At the r²SCAN level, S on O's site next to interstitial O in alpha-quartz SiO2 (P3221) (in its lowest form at each charge) (remark: not checked against measurements) shows a lowest of the three principal elastic dipole components, charge -2, Fermi level pinned to the VBM (positive = lattice dilation) of 8.6 eV, an elastic dipole tensor, middle principal component, q = -2, EF at VBM, positive if the defect expands the lattice of 11.2 eV and a largest principal value of the elastic dipole tensor in charge state -2 with the Fermi level at the VBM (positive for lattice expansion) of 18.1 eV.
According to DD-r2SCAN, a Li–Hf defect pair (Li(Ga)–Hf(Ga)) in β-gallia (#12) (in its lowest form at each charge) (remark: not checked against measurements) has a lowest of the three principal elastic dipole components, charge -1, Fermi level pinned to the VBM (positive = lattice dilation) of 12.0 eV, an elastic dipole tensor, middle principal component, q = -1, EF at VBM, positive if the defect expands the lattice of 12.6 eV and a largest principal value of the elastic dipole tensor in charge state -1 with the Fermi level at the VBM (positive for lattice expansion) of 14.0 eV.
According to HSE06, a La–Ga defect pair (La(Al)–Ga(Al)) in α-aluminium oxide (in its lowest form at each charge) (remark: not checked against measurements) has a lowest of the three principal elastic dipole components, charge -2, Fermi level pinned to the VBM (positive = lattice dilation) of 21.6 eV, an elastic dipole tensor, middle principal component, q = -2, EF at VBM, positive if the defect expands the lattice of 64.1 eV and a largest principal value of the elastic dipole tensor in charge state -2 with the Fermi level at the VBM (positive for lattice expansion) of 72.8 eV.
At the r²SCAN level, a Li–Fe defect pair (Li(Ga)–Fe(Ga)) in wurtzite gallium mononitride (in its lowest form at each charge) (remark: not checked against measurements) shows a lowest of the three principal elastic dipole components, charge -2, Fermi level pinned to the VBM (positive = lattice dilation) of 1.1 eV, an elastic dipole tensor, middle principal component, q = -2, EF at VBM, positive if the defect expands the lattice of 1.6 eV and a largest principal value of the elastic dipole tensor in charge state -2 with the Fermi level at the VBM (positive for lattice expansion) of 5.2 eV.
At the HSE06 level, a S–As defect pair (S(Si)–As(Si)) in diamond cubic elemental silicon (in its lowest form at each charge) shows a lowest of the three principal elastic dipole components, charge +1, Fermi level pinned to the VBM (positive = lattice dilation) of -3.5 eV, an elastic dipole tensor, middle principal component, q = +1, EF at VBM, positive if the defect expands the lattice of -3.5 eV and a largest principal value of the elastic dipole tensor in charge state +1 with the Fermi level at the VBM (positive for lattice expansion) of 13.3 eV.
According to r²SCAN, a Sc–As defect pair (Sc(Si)–As(Si)) in 4H-carborundum (in its lowest form at each charge) (remark: not checked against measurements) has a lowest of the three principal elastic dipole components, charge +1, Fermi level pinned to the VBM (positive = lattice dilation) of 9.0 eV, an elastic dipole tensor, middle principal component, q = +1, EF at VBM, positive if the defect expands the lattice of 19.0 eV and a largest principal value of the elastic dipole tensor in charge state +1 with the Fermi level at the VBM (positive for lattice expansion) of 19.9 eV.
At the DD-r2SCAN level, a Li–Si defect pair (Li(i)–Si(As)) in zinc-blende gallium monoarsenide (#216) (in its lowest form at each charge) shows a minimum principal component of the elastic dipole tensor for q = 0 (positive = expansive) of 2.8 eV, a P2 (q = 0), elastic dipole tensor eigenvalue with P1 ≤ P2 ≤ P3 (positive for expansion) of 2.8 eV and a largest principal value of the elastic dipole tensor in charge state 0 (positive for lattice expansion) of 3.4 eV.
According to HSEsol, F on O's site next to Lu on Hf's site in monoclinic HfO2 (P21/c) (in its lowest form at each charge) (remark: not checked against measurements) has a minimum principal component of the elastic dipole tensor for q = 0 (positive = expansive) of 3.4 eV, a P2 (q = 0), elastic dipole tensor eigenvalue with P1 ≤ P2 ≤ P3 (positive for expansion) of 6.1 eV and a largest principal value of the elastic dipole tensor in charge state 0 (positive for lattice expansion) of 9.4 eV.
According to DD-r2SCAN, a Mg–Ge defect pair (Mg(In)–Ge(In)) in c-indium sesquioxide (in its lowest form at each charge) (remark: not checked against measurements) has a minimum principal component of the elastic dipole tensor for q = 0 (positive = expansive) of -19.4 eV, a P2 (q = 0), elastic dipole tensor eigenvalue with P1 ≤ P2 ≤ P3 (positive for expansion) of -17.5 eV and a largest principal value of the elastic dipole tensor in charge state 0 (positive for lattice expansion) of -14.5 eV.
According to DD-r2SCAN, a Se interstitial in cubic zinc monoselenide (in its lowest form at each charge) (remark: not checked against measurements) has a lowest of the three principal elastic dipole components, charge +1, Fermi level pinned to the VBM (positive = lattice dilation) of 10.7 eV, an elastic dipole tensor, middle principal component, q = +1, EF at VBM, positive if the defect expands the lattice of 14.4 eV and a largest principal value of the elastic dipole tensor in charge state +1 with the Fermi level at the VBM (positive for lattice expansion) of 16.0 eV.
According to r²SCAN, interstitial Ta in cubic BAs (F-43m) (in the lowest form on its migration path) (remark: not checked against measurements) has a lowest of the three principal elastic dipole components, charge +1, Fermi level pinned to the VBM (positive = lattice dilation) of 12.4 eV, an elastic dipole tensor, middle principal component, q = +1, EF at VBM, positive if the defect expands the lattice of 12.4 eV and a largest principal value of the elastic dipole tensor in charge state +1 with the Fermi level at the VBM (positive for lattice expansion) of 40.0 eV.
At the r²SCAN level, a vacancy–S defect pair (V(O)–S(O)) in rock-salt magnesium monoxide (in the lowest form on its migration path) (remark: not checked against measurements) shows a lowest of the three principal elastic dipole components, charge +2, Fermi level pinned to the VBM (positive = lattice dilation) of 19.7 eV, an elastic dipole tensor, middle principal component, q = +2, EF at VBM, positive if the defect expands the lattice of 24.4 eV and a largest principal value of the elastic dipole tensor in charge state +2 with the Fermi level at the VBM (positive for lattice expansion) of 27.1 eV.
At the HSE06 level, F on O's site next to Mg on Sc's site in cubic Sc2O3 (Ia-3) (in its lowest form at each charge) (remark: not checked against measurements) shows a minimum principal component of the elastic dipole tensor for q = 0 (positive = expansive) of -2.0 eV, a P2 (q = 0), elastic dipole tensor eigenvalue with P1 ≤ P2 ≤ P3 (positive for expansion) of -0.9 eV and a largest principal value of the elastic dipole tensor in charge state 0 (positive for lattice expansion) of -0.2 eV.
At the HSE06 level, an O–Ca defect pair (O(N)–Ca(Al)) in wurtzite aluminium nitride (in its lowest form at each charge) (remark: not checked against measurements) shows a minimum principal component of the elastic dipole tensor for q = 0 (positive = expansive) of 9.6 eV, a P2 (q = 0), elastic dipole tensor eigenvalue with P1 ≤ P2 ≤ P3 (positive for expansion) of 14.0 eV and a largest principal value of the elastic dipole tensor in charge state 0 (positive for lattice expansion) of 18.0 eV.
According to r²SCAN, a vacancy–Ti defect pair (V(B)–Ti(B)) in cubic boron nitride (#216) (in the lowest form on its migration path) (remark: not checked against measurements) has a lowest of the three principal elastic dipole components, charge -2, Fermi level pinned to the VBM (positive = lattice dilation) of 9.0 eV, an elastic dipole tensor, middle principal component, q = -2, EF at VBM, positive if the defect expands the lattice of 33.9 eV and a largest principal value of the elastic dipole tensor in charge state -2 with the Fermi level at the VBM (positive for lattice expansion) of 43.3 eV.
At the PBEsol level, a vacancy–Zn defect pair (V(Al)–Zn(Al)) in cubic aluminium arsenide (in the lowest form on its migration path) (remark: the pair may not be bound; a rival form or path lies close; not checked against measurements) shows a lowest of the three principal elastic dipole components, charge -4, Fermi level pinned to the VBM (positive = lattice dilation) of -6.1 eV, an elastic dipole tensor, middle principal component, q = -4, EF at VBM, positive if the defect expands the lattice of -5.9 eV and a largest principal value of the elastic dipole tensor in charge state -4 with the Fermi level at the VBM (positive for lattice expansion) of -5.6 eV.
According to r²SCAN, a vacancy–Be defect pair (V(La)–Be(La)) in hexagonal lanthanum(III) oxide (#164) (in the lowest form on its migration path) (remark: the pair may not be bound; a rival form or path lies close; not checked against measurements) has a lowest of the three principal elastic dipole components, charge -4, Fermi level pinned to the VBM (positive = lattice dilation) of -4.6 eV, an elastic dipole tensor, middle principal component, q = -4, EF at VBM, positive if the defect expands the lattice of 1.0 eV and a largest principal value of the elastic dipole tensor in charge state -4 with the Fermi level at the VBM (positive for lattice expansion) of 8.2 eV.
According to r²SCAN, a Pt interstitial in zinc-blende ZnS (#216) (in the lowest form on its migration path) (remark: not checked against measurements) has a minimum principal component of the elastic dipole tensor for q = 0 (positive = expansive) of 9.3 eV, a P2 (q = 0), elastic dipole tensor eigenvalue with P1 ≤ P2 ≤ P3 (positive for expansion) of 9.5 eV and a largest principal value of the elastic dipole tensor in charge state 0 (positive for lattice expansion) of 15.1 eV.
At the HSEsol level, a H–La defect pair (H(i)–La(Zr)) in zircon (ZrSiO4) (in its lowest form at each charge) (remark: the pair may not be bound; not checked against measurements) shows a lowest of the three principal elastic dipole components, charge -2, Fermi level pinned to the VBM (positive = lattice dilation) of 26.3 eV, an elastic dipole tensor, middle principal component, q = -2, EF at VBM, positive if the defect expands the lattice of 29.5 eV and a largest principal value of the elastic dipole tensor in charge state -2 with the Fermi level at the VBM (positive for lattice expansion) of 33.1 eV.
At the DD-r2SCAN level, a N–N defect pair (N(O)–N(O)) in hafnium zirconate (#7) (an ordered alloy, in its lowest form at each charge) (remark: the supercell may bias an open shell's anisotropy; not checked against measurements) shows a lowest of the three principal elastic dipole components, charge +3, Fermi level pinned to the VBM (positive = lattice dilation) of 10.6 eV, an elastic dipole tensor, middle principal component, q = +3, EF at VBM, positive if the defect expands the lattice of 14.0 eV and a largest principal value of the elastic dipole tensor in charge state +3 with the Fermi level at the VBM (positive for lattice expansion) of 23.8 eV.
At the DD-r2SCAN level, O on C's site next to Sn on C's site in C (Fd-3m) (in its lowest form at each charge) shows a minimum principal component of the elastic dipole tensor for q = 0 (positive = expansive) of 25.0 eV, a P2 (q = 0), elastic dipole tensor eigenvalue with P1 ≤ P2 ≤ P3 (positive for expansion) of 50.3 eV and a largest principal value of the elastic dipole tensor in charge state 0 (positive for lattice expansion) of 82.5 eV.
According to r²SCAN, a N–Al defect pair (N(O)–Al(Si)) in sinoite (disilicon dinitride oxide) (in its lowest form at each charge) (remark: the pair may not be bound; the supercell may bias an open shell's anisotropy; not checked against measurements) has a lowest of the three principal elastic dipole components, charge -1, Fermi level pinned to the VBM (positive = lattice dilation) of 7.9 eV, an elastic dipole tensor, middle principal component, q = -1, EF at VBM, positive if the defect expands the lattice of 10.1 eV and a largest principal value of the elastic dipole tensor in charge state -1 with the Fermi level at the VBM (positive for lattice expansion) of 13.1 eV.
According to HSE06, a N–N defect pair (N(O)–N(O)) in monoclinic zirconium oxide (in its lowest form at each charge) (remark: the supercell may bias an open shell's anisotropy; not checked against measurements) has a lowest of the three principal elastic dipole components, charge +3, Fermi level pinned to the VBM (positive = lattice dilation) of 1.7 eV, an elastic dipole tensor, middle principal component, q = +3, EF at VBM, positive if the defect expands the lattice of 8.3 eV and a largest principal value of the elastic dipole tensor in charge state +3 with the Fermi level at the VBM (positive for lattice expansion) of 11.9 eV.
According to r²SCAN, a P-vacancy complex (V(Ge)–P(Ge)) in diamond-cubic germanium (in its lowest form at each charge) has a minimum principal component of the elastic dipole tensor for q = 0 (positive = expansive) of -18.9 eV, a P2 (q = 0), elastic dipole tensor eigenvalue with P1 ≤ P2 ≤ P3 (positive for expansion) of -9.5 eV and a largest principal value of the elastic dipole tensor in charge state 0 (positive for lattice expansion) of 1.3 eV.
At the DD-r2SCAN level, Be on Ga's site next to a vacancy of As in CuAu-I ordered InGaAs2 (P-4m2) (an ordered alloy, in its lowest form at each charge) (remark: not checked against measurements) shows a lowest of the three principal elastic dipole components, charge +2, Fermi level pinned to the VBM (positive = lattice dilation) of 1.3 eV, an elastic dipole tensor, middle principal component, q = +2, EF at VBM, positive if the defect expands the lattice of 2.8 eV and a largest principal value of the elastic dipole tensor in charge state +2 with the Fermi level at the VBM (positive for lattice expansion) of 11.0 eV.
At the DD-r2SCAN level, N on O's site next to N on O's site in cubic Y2O3 (Ia-3) (in its lowest form at each charge) (remark: the supercell may bias an open shell's anisotropy; not checked against measurements) shows a lowest of the three principal elastic dipole components, charge +3, Fermi level pinned to the VBM (positive = lattice dilation) of 7.0 eV, an elastic dipole tensor, middle principal component, q = +3, EF at VBM, positive if the defect expands the lattice of 12.4 eV and a largest principal value of the elastic dipole tensor in charge state +3 with the Fermi level at the VBM (positive for lattice expansion) of 15.9 eV.
According to DD-r2SCAN, P on Si's site next to Si on Hf's site in HfSiO4 (I41/amd) (in its lowest form at each charge) (remark: not checked against measurements) has a lowest of the three principal elastic dipole components, charge -1, Fermi level pinned to the VBM (positive = lattice dilation) of 5.9 eV, an elastic dipole tensor, middle principal component, q = -1, EF at VBM, positive if the defect expands the lattice of 12.6 eV and a largest principal value of the elastic dipole tensor in charge state -1 with the Fermi level at the VBM (positive for lattice expansion) of 14.8 eV.
According to r²SCAN, a zinc divacancy (V(Zn)–V(Zn)) in zinc-blende ZnTe (in its lowest form at each charge) (remark: the pair may not be bound; not checked against measurements) has a lowest of the three principal elastic dipole components, charge -3, Fermi level pinned to the VBM (positive = lattice dilation) of -11.9 eV, an elastic dipole tensor, middle principal component, q = -3, EF at VBM, positive if the defect expands the lattice of -8.0 eV and a largest principal value of the elastic dipole tensor in charge state -3 with the Fermi level at the VBM (positive for lattice expansion) of -7.1 eV.